{"formula": "Au2AgIn2 intermetallic", "sg": "Pmmn", "case": "neutral In monovacancy (V_In) (10-fold site), simulation box of 30 atoms", "xc": "DFT (r2SCAN)", "average outward movement of the atoms coordinating the defect site [Å]": -0.037, "maximum atomic displacement in the host lattice [Å]": 0.245}
{"formula": "Y2Pd4GaSn3 intermetallic", "sg": "P-4m2", "case": "neutral Pd monovacancy (V_Pd) (site 3 of 3), simulation box of 30 atoms", "xc": "DFT (r2SCAN)", "average outward movement of the atoms coordinating the defect site [Å]": -0.245, "maximum atomic displacement in the host lattice [Å]": 0.464}
{"formula": "Sr3Mg2 intermetallic", "sg": "P4/mmm", "case": "neutral Sr monovacancy (V_Sr) (site 1 of 4), simulation box of 40 atoms", "xc": "DFT (r2SCAN)", "average outward movement of the atoms coordinating the defect site [Å]": -0.351, "maximum atomic displacement in the host lattice [Å]": 0.674}
{"formula": "Ti7Al6", "sg": "R-3m", "case": "neutral Ti vacancy (16-fold site), 52-atom cell", "xc": "DFT (r2SCAN)", "average outward movement of the atoms coordinating the defect site [Å]": 0.021, "maximum atomic displacement in the host lattice [Å]": 0.271}
{"formula": "ZrAuGaSn intermetallic", "sg": "Pmmm", "case": "neutral antisite Ga on the Au sublattice (Ga_Au), simulation box of 32 atoms", "xc": "DFT (r2SCAN)", "average outward movement of the atoms coordinating the defect site [Å]": -0.007, "maximum atomic displacement in the host lattice [Å]": 0.150}
{"formula": "Zr2Ir2NiCuAl2", "sg": "P-4m2", "case": "neutral Ir-on-Al antisite, 32-atom cell", "xc": "DFT (r2SCAN)", "average outward movement of the atoms coordinating the defect site [Å]": 0.066, "maximum atomic displacement in the host lattice [Å]": 0.407}
{"formula": "strontium copper manganese telluride (SrCuMnTe3)", "sg": "P21/m", "case": "neutral Te monovacancy (V_Te) (next to 3 Cu and 1 Mn), simulation box of 24 atoms", "xc": "DFT-PBEsol", "average outward movement of the atoms coordinating the defect site [Å]": 0.005, "maximum atomic displacement in the host lattice [Å]": 0.165}
{"formula": "strontium iridium rhodium antimonide (Sr2IrRh4Sb3)", "sg": "P-4m2", "case": "neutral Rh monovacancy (V_Rh) (site 1 of 3), simulation box of 30 atoms", "xc": "DFT (r2SCAN)", "average outward movement of the atoms coordinating the defect site [Å]": -0.096, "maximum atomic displacement in the host lattice [Å]": 0.111}
{"formula": "Sn2Ge5Si", "sg": "Pm", "case": "neutral Ge vacancy (site 5 of 5), 32-atom cell", "xc": "DFT (r2SCAN)", "average outward movement of the atoms coordinating the defect site [Å]": -0.474, "maximum atomic displacement in the host lattice [Å]": 1.707}
{"formula": "Ba2Ga3Sn intermetallic", "sg": "Pmm2", "case": "neutral antisite Sn on the Ga sublattice (Sn_Ga) (next to 2 Ga and 1 Sn), simulation box of 24 atoms", "xc": "DFT (r2SCAN)", "average outward movement of the atoms coordinating the defect site [Å]": 0.154, "maximum atomic displacement in the host lattice [Å]": 0.158}
{"formula": "Sr2Ag3Zn4Sn intermetallic", "sg": "P-4m2", "case": "neutral Sr monovacancy (V_Sr), simulation box of 30 atoms", "xc": "DFT (r2SCAN)", "average outward movement of the atoms coordinating the defect site [Å]": -0.033, "maximum atomic displacement in the host lattice [Å]": 0.231}
{"formula": "hafnium titanium molybdenum nitride (HfTi2MoN4)", "sg": "P-3m1", "case": "neutral antisite Hf on the Ti sublattice (Hf_Ti), simulation box of 32 atoms", "xc": "DFT (r2SCAN)", "average outward movement of the atoms coordinating the defect site [Å]": 0.053, "maximum atomic displacement in the host lattice [Å]": 0.141}
{"formula": "FrK2CrO4", "sg": "I-42m", "case": "neutral Cr vacancy, 32-atom cell", "xc": "DFT (r2SCAN)", "average outward movement of the atoms coordinating the defect site [Å]": 0.218, "maximum atomic displacement in the host lattice [Å]": 1.969}
{"formula": "YAl6 intermetallic", "sg": "P4/nbm", "case": "neutral antisite Y on the Al sublattice (Y_Al) (5-fold site), simulation box of 28 atoms", "xc": "DFT (r2SCAN)", "average outward movement of the atoms coordinating the defect site [Å]": 0.495, "maximum atomic displacement in the host lattice [Å]": 1.790}
{"formula": "tantalum tin selenide (TaSn4Se10)", "sg": "P-3m1", "case": "neutral Sn monovacancy (V_Sn) (site 2 of 2), simulation box of 45 atoms", "xc": "r2SCAN+D3(BJ)", "average outward movement of the atoms coordinating the defect site [Å]": -0.254}
{"formula": "Ni7Au2 intermetallic", "sg": "P-31m", "case": "neutral Ni monovacancy (V_Ni) (next to 6 Au and 6 Ni), simulation box of 27 atoms", "xc": "DFT (r2SCAN)", "average outward movement of the atoms coordinating the defect site [Å]": -0.011, "maximum atomic displacement in the host lattice [Å]": 0.028}